| crystal | symmetry | theory | result | experimental value |
|---|---|---|---|---|
| low-temperature triclinic iridium ditelluride | - | r2SCAN+rVV10 | mass density 10.17 g cm⁻³; ΔE vs. competing phases 32 meV per atom; cohesive energy E$_c$ 4.51 eV per atom; D(E$_F$) 0.29 per eV per atom | IrTe2 (P-3m1): density = 10.3 g/cm³ (X-ray density) |
| cesium gallium tungsten oxide Cs3GaWO6 | P2 | r²SCAN | ΔH$_f$ -2.21 eV per atom | - |
| β-tricadmium tellurate | - | r²SCAN | optical dielectric constant calculated with r2SCAN 4.14 | - |
| In7N | P-4m2 | r2SCAN+rVV10 | mass density 7.31 g cm⁻³; cohesive energy E$_c$ 2.89 eV per atom; D(E$_F$) 0.33 per eV per atom | - |